cubic TaTiSi (F4̄3m, No. 216) by DFT (PBEsol) (remark: without LO-TO splitting) => maximum zone-center phonon frequency (no LO-TO splitting) 288 1/cm
monoclinic ZnSnO₃ (C2/m, No. 12) by MACE-MPA-0+D3(BJ) (machine-learned potential) (remark: without LO-TO splitting) => maximum zone-center phonon frequency (no LO-TO splitting) 646 1/cm
orthorhombic TiMnB (Fmmm, No. 69) by PET-OMat-S (machine-learned potential) (remark: without LO-TO splitting) => maximum zone-center phonon frequency (no LO-TO splitting) 661 1/cm
cubic RbPbF₃ (Pm3̄m, No. 221), under 2 GPa by DFT (LDA) (remark: doubtful; without LO-TO splitting) => maximum zone-center phonon frequency (no LO-TO splitting) 254 1/cm